A zinc-for-aluminum substitution (ZnAl) in Al2 C1 Ta3 (P4<sub>1</sub>32, #213) (1 in 8) was studied in PET-OMat-S (machine-learned potential), where its substitution energy equals 0.30 eV.
Within DFT-PBEsol, a calcium-for-lanthanum substitution (CaLa) (18-fold site) in Co1 Ge4 La2 Pd3 (P4mm, #99) (1 in 8) is found to have a substitution energy of 0.88 eV.
Within r²SCAN+SOC, I substituting for S in PdBiS (P213) (1 in 8) (remark: doubtful: it includes the strain energy of another functional's geometry) is found to have a substitution energy of 0.76 eV.
Within DFT-r2SCAN, La substituting for Sr in Sr3ScRhO6 (R-3c) (1 in 12) is found to have a substitution energy of 0.03 eV.
A phosphorus-for-oxygen substitution (PO) (5-fold site) in Li3 O4 Ta1 (P2/c, #13) (1 in 16) was studied in DFT-HSE06 (remark: doubtful: it includes the strain energy of another functional's geometry), where its substitution energy equals 7.74 eV.
A boron-for-carbon substitution (BC) in B1 ThC (1 in 16) was studied in optPBE-vdW, where its substitution energy equals 1.06 eV.
Within DFT-r2SCAN, an aluminum-for-zinc substitution (AlZn) in Mn2 Te4 Zn1 (I4<sub>1</sub>/amd, #141) (1 in 4) is found to have a substitution energy of -0.26 eV.
Within vdW-DF3-opt2, a cadmium-for-magnesium substitution (CdMg) (site 2 of 2) in ordered Mg<sub>0.625</sub>Zn<sub>0.375</sub>O (I4/mmm, #139) (1 in 10) is found to have a substitution energy of 4.32 eV.
Within DFT-HSE06, an arsenic-for-germanium substitution (AsGe) (site 1 of 2) in Ge2 Mg1 Rh2 Sr1 (P4mm, #99) (1 in 8) (remark: doubtful: it includes the strain energy of another functional's geometry) is found to have a substitution energy of -0.23 eV.
An antimony-for-bismuth substitution (SbBi) (site 2 of 2) in Bi1 O4 Ta1 (P-1, #2) (1 in 4) was studied in DFT-r2SCAN, where its substitution energy equals 0.37 eV.
A bismuth-for-calcium substitution (BiCa) in Ca1 O2 Zn1 (Pnma, #62) (1 in 8) was studied in DFT-HSE06, where its substitution energy equals 6.72 eV.
Mn substituting for Cu in LaNi3Cu2 (P6/mmm) (1 in 12) was studied in DFT-PBEsol, where its substitution energy equals 0.55 eV.
A lead-for-zirconium substitution (PbZr) (15-fold site) in Al1 S1 Zr3 (Cmcm, #63) (1 in 18) was studied in DFT-PBEsol, where its substitution energy equals 2.16 eV.
A sodium-for-calcium substitution (NaCa) (8-fold site) in Ca2 Ga1 Ir2 Si1 (P4mm, #99) (1 in 8) was studied in DFT-PBEsol, where its substitution energy equals 1.07 eV.
A tantalum-for-zirconium substitution (TaZr) (next to 8 In and 4 Zr) in Au1 In3 Zr4 (P4/mmm, #123) (1 in 16) was studied in MS-PBEl (remark: doubtful: it includes the strain energy of another functional's geometry), where its substitution energy equals 1.45 eV.
A zirconium-for-bismuth substitution (ZrBi) (3-fold site) in smirnite (Bi<sub>2</sub>TeO<sub>5</sub>) (1 in 8) was studied in r²SCAN+D3(BJ), where its substitution energy equals -4.92 eV.